Compound, Space group, System, Method, Result, experiment
Al7 As2 Sb5, "R3m, No. 160", -, GGA-PBEsol, harmonic average of the effective mass of holes over crystal directions 0.207 m_0; G_Hill 30.97 GPa; E_VRH 78.74 GPa; C11 103.3 GPa; C12 36.02 GPa, -
Rb2AuH5, I4mm, on the lattice of Cs2AuH5, HSE, theoretical min. direct gap 2.635 eV, -
Ag2 Cl6 Na1 Sc1, "R-3, No. 148", -1% uniaxial strain along [1-100], r²SCAN, volume 24 Å^3/atom, -
O1 Zn1, -, -0.75% biaxial strain in the (10-10) plane, AM05, theoretical min. direct gap 0.795 eV, "unstrained O1 Zn1 (wurtzite, P63mc): band gap 3.37 eV"
Ag2 F2 Se1 Sr2 Te1, "P4mm, No. 99", -, LDA, harmonic average of the effective mass of holes over crystal directions 0.407 m_0, -
ordered Ga0.2Al0.8N, "Imm2, No. 44", -, r²SCAN+D3(BJ)-ATM, volume 11 Å^3/atom, -
Fe1 Ga2, "Fddd, No. 70", -, GGA-PBEsol, θD^el 434.4 K, -
LaVO4, Pban, -, r²SCAN, θD^el 451.3 K, -
Ta2TiNb3, R-3m, -, HSE, theoretical bandgap 0.0 eV, -
CdMg6S7, R3m, -, r²SCAN, electron band mass 0.32 m_0, -
Li3 S3 Sc2 Te3 Y1, "P31m, No. 157", -, HSE, unit-cell edge length a 7.042 Å; lattice constant c 6.890 Å; calculated density 3.809 g/cm3; average nearest-neighbor distance 2.530 Å; minimum first-shell distance around S 2.382 Å; longest center-to-vertex distance in the S coordination polyhedron 2.722 Å, -
Mg1 Pb1 Se2 Te2 Zn2, "Cm, No. 8", -, HSE, volume 28 Å^3/atom, -